With rev-vdW-DF2, we obtain for the band of the rock of CH3 bonded to Si (mixed with the antisymmetric Si-C stretch of CH3 bonded to Si; the 2nd highest in wavenumber of 3 such; 2 modes per cell) at the reacting site after the step O-H* + SiMe3(NMe2) → O-SiMe3* + HNMe2 on hydroxylated monoclinic HfO₂(1̄11) slab carrying 2.3 bridging and 2.3 terminal OH groups per square nanometer (1.3 nm² supercell) (remark: such values missed their lab check in r2SCAN+rVV10; the product may have lower forms) a harmonic wavenumber (intensity-weighted mean) of 733 cm-1.
Calculations on interstitial F in amorphous In-Ga-Zn-O with an In:Ga:Zn atomic ratio of 2:3:1 (site where it relaxes to a fluoride ion in the -1 charge state, F coordinated to Ga (2.02 Å) and Zn (2.11 Å), Fermi level at the CBM, relative to ½F₂) with HISS (remark: a learned potential made the glass; not checked against measurements; one site in one model) yield a formation energy (charge -1) of -3.66 eV.